First-principles data

Crystal; Space group; System; Theory; Remark; Result
CaHgF4; P4/mmm; 1 + 1 superlattice; DFT (PBEsol); -; low-frequency dielectric constant 9.4
cubic Mn3ZnO4; P-43m; -; PET-OMat-S (machine-learned potential); not the ground state; "G_VRH 30.20 GPa; Young's modulus (Voigt–Reuss–Hill average) 82.90 GPa; highest Gamma-point phonon wavenumber of the calculated cell 478.4 cm-1; excess enthalpy over a mechanical mixture of F-43m ZnO and F-43m MnO -5.087 meV atom⁻¹; Poisson's ratio ν_H in the Hill approximation 0.373; longitudinal sound velocity v_l (polycrystalline) 5.790 km s⁻¹"